Simulation summary

magnesium pyrovanadate (C2/m) by HSE06 → calculated energy gap 4.0 eV
CdZn2SeTe2 (P3m1) by TASK → calculated energy gap 1.4 eV
La2InGa3Al4 (Amm2), ε = +1.6% along [001], all other strain components zero by PBEsol+SOC → calculated energy gap 0.0 eV
CaZrBi2 (C2/m) by r²SCAN+SOC → calculated energy gap 0.0 eV
PbMg2ZnSe4 (Pm), in the unit cell of PbCd2ZnSe4 by HSE06 → calculated energy gap 1.5 eV
In2AlGaS4 (P1), in the unit cell of In2AlGaSe4 by WC → calculated energy gap 1.3 eV
HfPtSe3Te (P3m1), +1.5% biaxial strain in the (0001) plane, other dimensions held by HSE06+D3(BJ) → calculated energy gap 0.0 eV
Ba4PoTe3 (Pm-3m) by B3LYP → calculated energy gap 2.7 eV
In3Al2P4Sb (Imm2), +1.6% uniaxial strain along [100] by DD-r²SCANH → calculated energy gap 1.5 eV
In2CCl2 (P-3m1) by revTPSS (remark: doubtful: the gap is so narrow that the bands may be crossed or inverted) → calculated energy gap 0.1 eV
Ba2CaMgZn2Se6 (C2/m) by HSE06 → calculated energy gap 2.8 eV
B1 zinc monoxide, +1.5% axial strain in the [001] direction by DD-r²SCANH → calculated energy gap 3.1 eV [experimental value: unstrained ZnO (phase not stated): band gap = 3.37 eV (intrinsic ZnO)]
gallium monophosphide by PBEsol → calculated energy gap 1.5 eV [experimental value: band gap = 2.26 eV (approximate)]
RuCuAl2 (R3m) by HSE06 → calculated energy gap 0.0 eV
Cu2SnSb (R-3m), in the unit cell of Au2SnSb by PBEsol → calculated energy gap 0.0 eV
Zr2Se3Te (P-6m2), in the unit cell of Nb2Se3Te by HSE06 → calculated energy gap 0.0 eV
Zr8FeNiCo2 (P422) by HSE06 → calculated energy gap 0.0 eV
chalcopyrite cadmium tin diarsenide, (110) in-plane biaxial strain of +1.6% by AM05 → calculated energy gap 0.0 eV [experimental value: unstrained CdSnAs2 (chalcopyrite, I-42d): band gap = 0.26 eV (0 K)]
In2AlNP2 (I-4m2) by HSE06 → calculated energy gap 0.8 eV
SrCuSi (P-6m2), on the lattice of SrGaSi by r²SCAN+D3(BJ) → calculated energy gap 0.0 eV
Mn3AsTe4 (I-42m) by HSE06 (remark: not the ground state) → calculated energy gap 0.0 eV
K6B2AsP3 (P1) by r²SCANh → calculated energy gap 2.5 eV
B3N2P (Imm2), -1.5% biaxial strain in the (100) plane by HSE06 → calculated energy gap 1.8 eV
SrOF (C2/m), in the unit cell of CaOF by DD-RSH-CAM → calculated energy gap 9.2 eV